Simulation summary

PBEsol predicts that N-site O (ON) (next to 2 Ga and 2 In) in AsGaIn2N2 [C2] (1/10 substitution) has a ΔE_sub of -2.4 eV.
PBE+D3(BJ) predicts that a two-dimensional crystal of 2H-lead iodide [P-3m1] (2-layer-thick film) has a CBM depth below vacuum of 3.8 eV.
HSE06@PBE predicts that a two-dimensional crystal of HfS8Sn3 [P-3m1] (3-layer-thick film) has a CBM depth below vacuum of 5.6 eV.
r²SCAN predicts that a neutral Mg vacancy defect (VMg) in magnesium peroxide (MgO2) [Pa-3] (24-site supercell) has a M_tot per cell of 2 μB and a largest atomic spin magnetic moment of 0.184 μB.
LDA gives ordered Hf0.5Ti0.5N (110) [P4/mmm] (slab thickness = 8.8 Å) (remark: doubtful: it includes the strain energy of another functional's geometry) an E_surf of 1.9 J m⁻².
PW91 predicts that Sn4Se5S3 [Cm] (remark: doubtful: it includes the strain energy of another functional's geometry) has an enthalpy of mixing ΔH_mix from the Fd-3m end members SnS2 and SnSe2 of 3.699 meV per atom.
PBEsol predicts that a neutral Al self-interstitial (Al(i)) in ordered Ga0.8Al0.2As [Imm2] (30-site supercell) has a largest displacement of a host atom of 2.427 Å.
WC gives Ag3Li3Sn2 [Pmm2] a near-Fermi-level density of states (DOS, window half-width ≈ 0.4 eV) of 0.298 states/eV per atom.